Calculated properties

Crystal	Space group	Theory	Cell volume per atom [Å³/atom]
NiSrS$_{3}$	P6$_{3}$/mmc	PBEsol	19.2
NaFrH$_{2}$	P4/nmm	r2SCAN+SOC	23.4
Te$_{2}$As$_{2}$S	R$\bar{3}$m	r2SCAN+D3(BJ)	25.5
nickel metasilicate	C2/c	HSE06	10.8
Ag4Te3SeS2	Cm	r2SCAN	26.3
AlAu$_{2}$	Pnma	PBEsol	16.2
IrPt	P4/nmm	SevenNet-0 (machine-learned potential)	15.3
GaInPdBa	R3m	SevenNet-l3i5 (machine-learned potential)	27.6